## SiC in P6_3mc, interstitial fluorine at the basal 30° Shockley partial with an carbon core, 4H polytype, Burgers vector 1/3⟨1-100⟩, line along ⟨11-20⟩, glide plane (0001), core structure: glide set, with its core atoms paired along the line, one defect per 12.3 Å of line
DFT (r2SCAN) results
remark: this method missed its lab check in Si
binding energy to the dislocation (positive if they attract, charge -1): 3.63 eV
binding energy to the dislocation (positive if they attract, charge +1): 3.52 eV

## Si in Fd-3m, substitutional Ga on the Si site at a perfect 60° dislocation, Burgers vector 1/2⟨110⟩, line along ⟨110⟩, glide plane (111), core structure: glide set, with a 5/7 ring and its core atoms paired along the line, one defect per 15.4 Å of line
HSE06 on r2SCAN geometries results
remark: the same calculation in r2SCAN missed its lab check
binding energy to the dislocation (positive if they attract, Fermi level 0.23 eV above the valence band): 0.66 eV
binding energy to the dislocation (positive if they attract, Fermi level 0.73 eV above the valence band): 0.66 eV